Calculated properties

At the HSE level, orthorhombic MgBON (#29) shows a formation energy of -1.82 eV/atom.

At the r2SCAN+rVV10 level, monoclinic Ge2SeS (#11) shows a formation energy of -0.24 eV/atom.

According to r²SCAN, thortveitite-type In2Ge2O7 has a formation energy of -1.82 eV/atom.

According to r²SCAN, tetragonal NiZn3 (#139) has a formation energy of -0.17 eV/atom.

According to r²SCAN, tetragonal Ho2SbO2 (#139) has a formation energy of -3.03 eV/atom.

According to HSE, orthorhombic Na2SnCl6 (#58) has a formation energy of -1.46 eV/atom.

According to r2SCAN+rVV10, rhombohedral Mg2TeSe (#160) has a formation energy of -1.21 eV/atom.

At the r²SCAN level, cubic Ag7Cd (#225) shows a formation energy of -0.02 eV/atom.

At the r2SCAN+rVV10 level, orthorhombic Sc5Sb4Se (#71) shows a formation energy of -1.27 eV/atom.

At the r2SCAN+rVV10 level, monoclinic Zn3O(SO4)2 (#11) shows a formation energy of -1.61 eV/atom. As measured, Zn3O(SO4)2 (phase not stated) has a formation enthalpy of -2320.4 kJ/mol, or -1.7178 eV/atom (298 K).

According to r2SCAN+U, Cr7(PO4)6 (P-1) has a formation energy of -2.41 eV/atom.

According to r²SCAN, SrPtIn (Pnma) has a formation energy of -0.88 eV/atom.